1. ordered Rb0.5K1.5O3 (R-3c): r²SCAN net magnetic moment 0.2 μB/atom
2. FeCuSb2 (P-3m1): r²SCAN electrons per atom (filled shells, Sb 5p) 3.6, band centre from the Fermi level (filled shells, Sb 5p) -3.55 eV
3. HfRh4Zn3 (P4/mmm): r²SCAN volume 14 Å³/atom
4. Ni2Cu8Zn (C2/m): r²SCAN formation energy 0.0 eV/atom